wurtzite CdTe (P63mc), +4.5% shear strain between [0001] and [11-20] / HSE06 / electron effective mass 0.10 m_e [experimental value: unstrained CdTe (zincblende, F-43m): electron mass = 0.1 m_e]
monoclinic bismuth disulfide (BiS2) (C2/m, #12), pressurized to 4 GPa / PBEsol / electron effective mass 0.29 m_e
A-type lanthana, shear strain of +3.6% between the [0001] and [1-100] directions / r2SCAN (remark: doubtful) / electron effective mass 1.31 m_e
triclinic C22H12N2O2S (P-1, #2), pressurized to 0.5 GPa / LDA (remark: doubtful) / electron effective mass 4.46 m_e
hexagonal CsSrCO3F (P-6m2, #187) / GLLB-SC / electron effective mass 0.55 m_e
tetragonal Sr4PBiSe (I4mm, #107) / SCAN+rVV10 / electron effective mass 0.10 m_e
orthorhombic Br3F (Cmc21, #36), pressurized to 2 GPa / rev-vdW-DF2 / electron effective mass 0.42 m_e
AgAlGeS4 (I-4), -2% uniaxial strain along [001] / PBEsol / electron effective mass 0.34 m_e
Mg3ZnHg2S4Se2 (P1) / HSE06 / electron effective mass 0.21 m_e
MgSc2HfO6 (R3) / r2SCAN / electron effective mass 2.61 m_e
CsCl-type barium monoxide (Pm-3m, #221) / HISS+SOC / electron effective mass 0.44 m_e [experimental value: BaO (phase not stated): electron mass = 0.59 m_e (600 K, Hall mobility)]
M'-yttrium tantalate (P2/c, #13) / HSE06 / electron effective mass 1.64 m_e
WSSe (P3m1), +1.5% biaxial strain in the (0001) plane, other dimensions held / rev-vdW-DF2 / electron effective mass 0.43 m_e
orthorhombic C2H4S2 (Pna21, #33), shear strain of +0.75% between the [010] and [100] directions / r2SCAN+D3(BJ) (remark: doubtful: the cell may not be fully relaxed) / electron effective mass 2.35 m_e
monoclinic SrBi2O4 (C2/m, #12), under biaxial strain of -3% in the (100) plane / BLYP+D3 (remark: doubtful) / electron effective mass 0.50 m_e
cubic CaMgYTaO6 (F-43m, #216) / r2SCAN (remark: doubtful: two programs disagree under PBEsol) / electron effective mass 1.02 m_e
trigonal Rb2NaTa3O9 (P-3m1, #164), using the K2NaTa3O9 cell parameters / TASK / electron effective mass 0.43 m_e
monoclinic Tl2Al2Se3Te (Pm, #6) / r2SCAN+D3(BJ) / electron effective mass 0.20 m_e
triclinic CsPbInBr5Cl (P1, #1), pressurized to 3 GPa / HSE06 / electron effective mass 0.61 m_e
chalcopyrite copper gallium disulfide, -2% uniaxial deformation along [110] / PBEsol / electron effective mass 0.12 m_e [experimental value: unstrained CuGaS2 (I-42d): electron mass = 0.13 m_e (phase-shift-difference)]
triclinic C22H18O2 (P-1, #2) / PBEsol+D3(BJ) (remark: doubtful) / electron effective mass 9.15 m_e
trigonal Ca2TeF2 (P-3m1, #164) / HSE06 / electron effective mass 0.53 m_e
CaGaAsO (P63mc) / PBEsol+D3(BJ) / electron effective mass 0.13 m_e
orthorhombic Sr5SSe4 (Immm, #71) / PBEsol (remark: doubtful) / electron effective mass 0.38 m_e